Q: What does DFT (PBEsol) give for interstitial O at the Σ5 (310)[001] symmetric tilt grain boundary in fluorite NiSi2 (one solute atom per 0.92 nm²) (remark: not checked against measurements; the fracture surfaces are metastable; the cut leaves faces that lie above the crystal's plain ones)?
A: The Rice-Wang change in the work of separation per solute atom (negative if embrittling) (solute at its most stable site on either fracture surface) is -1.28 eV.

Task: estimate the rev-vdW-DF2 result for Cl at the coincidence interface of Ir(111) with two sheets of graphene (one solute atom per 0.83 nm², matched at 13:16 surface cells, rotated by 13.9°, graphene strained by -0.5% and -0.5%) (remark: the same calculation in r2SCAN missed its lab check; an idealized interface, with no sites tried inside the graphene).
Answer: Rice-Wang change in the work of separation per solute atom (negative if embrittling) (solute on the graphene fracture surface) 0.65 eV

Task: estimate the DFT (r2SCAN) result for F at the Σ5 (001) twist boundary in face-centred cubic Ir (area per solute atom of 0.74 nm²) (remark: only its sign was checked against measurements).
Answer: Rice-Wang change in the work of separation per solute atom (negative if embrittling) (solute at its most stable site on either fracture surface) -3.04 eV and change in the work of separation per area (solute at its most stable site on either fracture surface) -0.66 J/m²

Q: What does RPBE give for Ti at the coincidence interface of Cu(111) with O-terminated α-Al2O3(0001) (one solute atom per 0.72 nm², matched at 13:4 surface cells, rotated by 13.9°, Al2O3 strained by -4.2% and -4.2%) (remark: the same calculation in r2SCAN missed its lab check; an idealized interface, with no sites tried inside the Al2O3; a lower, rearranged form isn't counted; the host has moments that may be an artifact; the conductor would break within itself first; the fracture surfaces are metastable; the bare oxygen-rich face may have a lower form)?
A: The Rice-Wang change in the work of separation per solute atom (negative if embrittling) (solute on the Cu fracture surface) is 5.59 eV.

Q: What does DFT (PBEsol) give for Cu at the Ir(111)/TiN(111) coincidence interface with N-terminated TiN (1 solute per 1.02 nm², 16:13 surface unit cell match, twist angle 13.9°, TiN strain 0.8% and 0.8%) (remark: the same calculation in r2SCAN missed its lab check; an idealized interface, with no sites tried inside the TiN)?
A: The Rice-Wang change in the work of separation per solute atom (negative if embrittling) (solute on the TiN fracture surface) is 0.47 eV.

Q: What does DFT (PBEsol) give for Cl on the Mo site at the (112)[1-10] symmetric tilt grain boundary in C11b MoSi2 (area per solute atom of 0.82 nm²) (remark: not checked against measurements)?
A: The Rice-Wang change in the work of separation per solute atom (negative if embrittling) (solute left where the cleavage finds it) is -4.48 eV.

Task: estimate the DFT (PBEsol) result for substitutional Co on the Ru site at the Σ3 (112)[1-10] symmetric tilt grain boundary of CsCl-type RuAl (area per solute atom of 0.87 nm²) (remark: not checked against measurements).
Answer: Rice-Wang change in the work of separation per solute atom (negative if embrittling) (solute at its most stable site on either fracture surface) -0.22 eV

Q: What does DFT (r2SCAN) give for S solute at the bcc Mo Σ5 (001) twist grain boundary (area per solute atom of 0.99 nm²) (remark: only its sign was checked against measurements)?
A: The Rice-Wang change in the work of separation per solute atom (negative if embrittling) (solute left where the cleavage finds it) is -2.33 eV and the change in the work of separation per area (solute left where the cleavage finds it) is -0.38 J/m².

Task: estimate the RPBE result for P at the Σ7 (21-30)[0001] symmetric tilt grain boundary in hcp Ru (one solute atom per 0.61 nm²) (remark: only its sign in r2SCAN was checked against measurements; the host has moments that may be an artifact).
Answer: Rice-Wang change in the work of separation per solute atom (negative if embrittling) (solute left where the cleavage finds it) -1.03 eV

Q: What does RPBE give for N at the Σ5 (210)[001] symmetric tilt grain boundary in fcc Cu (one solute atom per 0.86 nm²) (remark: only its sign in r2SCAN was checked against measurements)?
A: The Rice-Wang change in the work of separation per solute atom (negative if embrittling) (solute at its most stable site on either fracture surface) is -0.44 eV.

Q: What does RPBE give for Al at the Cu(111)/TiN(111) coincidence interface with N-terminated TiN (1 solute per 0.66 nm², 4:3 surface unit cell match, twist angle 30°, TiN strain -2.4% and -2.4%) (remark: the same calculation in r2SCAN missed its lab check; an idealized interface, with no sites tried inside the TiN)?
A: The Rice-Wang change in the work of separation per solute atom (negative if embrittling) (solute on the TiN fracture surface) is -0.35 eV.

Q: What does DFT (PBEsol) give for substitutional Sn on the Al site at the Σ3 (112)[1-10] symmetric tilt grain boundary of CsCl-type NiAl (area per solute atom of 0.80 nm²) (remark: not checked against measurements)?
A: The Rice-Wang change in the work of separation per solute atom (negative if embrittling) (solute at its most stable site on either fracture surface) is -1.57 eV.

Q: What does DFT (r2SCAN) give for Cl on the Ru site at the coincidence interface between RuAl(110) and Si-terminated 3C-SiC(111) (1 solute per 1.64 nm², 13:20 surface unit cell match, twist angle 16.1°, SiC strain 0.8% and -1.3%) (remark: this method missed its lab check; an idealized interface, with no sites tried inside the SiC; the host has moments that may be an artifact)?
A: The Rice-Wang change in the work of separation per solute atom (negative if embrittling) (solute on the RuAl fracture surface) is -2.80 eV and the change in the work of separation per area (solute on the RuAl fracture surface) is -0.27 J/m².

Task: estimate the DFT (r2SCAN) result for W(O) Σ3 (112)/[1-10] symmetric tilt grain boundary, bcc W host with O at the boundary (area per solute atom of 0.74 nm²) (remark: only its sign was checked against measurements).
Answer: Rice-Wang change in the work of separation per solute atom (negative if embrittling) (solute left where the cleavage finds it) -3.67 eV and change in the work of separation per area (solute left where the cleavage finds it) -0.80 J/m²

Q: What does DFT (PBEsol) give for As substituting for Si at the coincidence interface of C54 TiSi2(001) with Si-terminated 3C-SiC(111) (one solute atom per 0.59 nm², matched at 3:7 surface cells, rotated by 10.7°, SiC strained by 1.6% and 1%, with a the shortest axis and c the longest) (remark: the same calculation in r2SCAN missed its lab check; an idealized interface, with no sites tried inside the SiC)?
A: The Rice-Wang change in the work of separation per solute atom (negative if embrittling) (solute on the TiSi2 fracture surface) is -0.73 eV.

Task: estimate the RPBE result for Si at the Ru(0001)/TiN(111) coincidence interface with N-terminated TiN (1 solute per 1.01 nm², 16:13 surface unit cell match, twist angle 13.9°, TiN strain 0.3% and 0.3%) (remark: the same calculation in r2SCAN missed its lab check; an idealized interface, with no sites tried inside the TiN).
Answer: Rice-Wang change in the work of separation per solute atom (negative if embrittling) (solute on the TiN fracture surface) -0.47 eV